Calculated properties

Within DFT (PBE), U2Ru3Si (R-3m) is found to have a largest atomic moment of 0.66 μB, a magnetisation of 0.15 T, a size of the spin polarisation at Fermi level of 70 % and a lead of parallel spins over the best other order of 6 meV per magnetic atom.
AuUTe (No. 129) was studied in DFT (PBE), where its largest atomic moment equals 2.46 μB, its magnetisation equals 0.42 T, its size of the spin polarisation at Fermi level equals 92 % and its lead of parallel spins over the best other order equals 31 meV per magnetic atom.